We ran PBEsol on rhombohedral Na$_3$LiCl$_3$I in R3m, No. 160 (+2% biaxial strain in the (0001) plane) and found that its computed smallest direct gap is 2.871 eV.
When ZnSiN2 in P3m1 (at 3 GPa) is calculated with rSCAN, the computed smallest direct gap is 0.965 eV.
We ran PBEsol on trigonal ZrTi$_2$N$_3$ in P$\bar{3}$m1, No. 164 (+1.5% biaxial strain in the (10-10) plane) and found that its computed band gap is 0.0 eV.
When alpha-Si$_3$N$_4$ (+2.4% uniaxial strain along [11-20]) is calculated with PBE, the energy relative to the unstrained cell is 5.799 meV/atom and the uniaxial stress, positive in tension is 7.684 GPa.
When LiAgS in F-43m is calculated with LDA, the energy of formation is -0.8 eV per atom.
We ran PBEsol on orthorhombic BaSrZr$_2$O$_6$ in Amm2, No. 38 (+2% biaxial strain in the (001) plane) (remark: doubtful) and found that its hole mass (harmonic mean over directions) is 1.281 m_e.
When orthorhombic AuCuAl$_4$ in Cccm, No. 66 (+1.2% uniaxial strain along [100]) is calculated with PBEsol, the computed band gap is 0.0 eV.
When Sn2Ge5Si5 in P1 is calculated with r2SCAN (remark: doubtful: the gap is so narrow that the bands may be inverted), the mean electron mass is 0.28 electron masses.
We ran r2SCAN on monoclinic HfSn$_3$O$_8$ in Cm, No. 8 (on the lattice of HfTi3O8) and found that its computed band gap is 3.3 eV.
When hexagonal Sn$_3$C$_2$Ge in P6$_3$mc, No. 186 (-2.25% biaxial strain in the (0001) plane, other dimensions held) is calculated with optB88-vdW, the density of states within about 0.4 eV of the Fermi level is 0.226 states/eV per atom.
We ran PET-MAD-S 1.6 (machine-learned potential) on Hf3ZrN4 in Cmmm (on the lattice of Hf3TiN4) and found that its bulk modulus is 286 GPa.
When orthorhombic Ti$_3$VSi$_4$ in Pmmm, No. 47 is calculated with PBE (remark: without LO-TO splitting), the top optical phonon is 400 cm⁻¹.
When Cs2TeSe2 in Cmc21 (+1.6% uniaxial strain along [010]) is calculated with PET-OMAD-S (machine-learned potential), the energy relative to the unstrained cell is 0.736 meV/atom and the uniaxial stress, positive in tension is 0.410 GPa.
When tetragonal ReMoO$_6$ in P4/nmm, No. 129 is calculated with rSCAN (remark: doubtful: it includes the strain energy of another functional's geometry), the energy of formation is -1.9 eV per atom.
When CrFeI4 in Cm is calculated with vdW-DF2, the density of states within about 0.2 eV of the Fermi level is 0.891 states/eV per atom, the spin polarisation near the Fermi level is -49.94 % and the largest spin moment on one atom is 4.061 μB.
When CoNi2Al3 in P4/mmm (+6.75% shear strain between [100] and [001]) is calculated with MEAM (force field), the energy relative to the unstrained cell is 20.65 meV/atom and the shear stress is 8.293 GPa.
When rhombohedral Na$_2$BiPO$_6$ in R$\bar{3}$, No. 148 is calculated with MACE-MPA-0 (machine-learned potential), the bulk modulus is 76 GPa.
We ran WC+SOC on trigonal NbMoCN in P3m1, No. 156 and found that its density of states within about 0.2 eV of the Fermi level is 0.189 states/eV per atom and its mean Fermi velocity is 3.544 10⁵ m/s.
When rhombohedral MgHgS$_2$ in R3m, No. 160 (on the lattice of MgCdS2) is calculated with PET-MAD-S 1.6 (machine-learned potential), the lowest optical phonon at the zone centre (negative if imaginary) is 46.12 cm⁻¹.
We ran PBEsol on tetragonal In$_5$P$_2$As$_2$Sb in I$\bar{4}$m2, No. 119 and found that its volume is 28 Å³ per atom.
We ran PBEsol on monoclinic TiSiO$_4$ in P2, No. 3 and found that its mean electron mass is 1.72 electron masses.
When a sheet of TiSeTe is calculated with r2SCAN, the electron affinity is 5.3 eV.
When a nanosheet of MoSTe (-1.5% biaxial strain in its plane) is calculated with Stillinger-Weber (force field), the lowest optical phonon at the zone centre (negative if imaginary) is 157.7 cm⁻¹.
When InAlN2 in P3m1 is calculated with PET-OMat-S (machine-learned potential), the volume is 13 Å³ per atom.